Simulation summary

r2SCAN+rVV10 run on MgBeCl4 [I-4, No. 82] finished: bulk modulus B = 15 GPa, G = 8 GPa, Young's modulus = 21 GPa
r2SCAN+rVV10 run on Ba(BH4)Br [R3m, No. 160] finished: bulk modulus B = 23 GPa, G = 9 GPa, Young's modulus = 25 GPa
r2SCAN+rVV10 run on Li2Si5O11 [C2, No. 5] finished: bulk modulus B = 46 GPa, G = 40 GPa, Young's modulus = 93 GPa
r2SCAN run on HfZr [Pnma] finished: bulk modulus B = 102 GPa, G = 50 GPa, Young's modulus = 130 GPa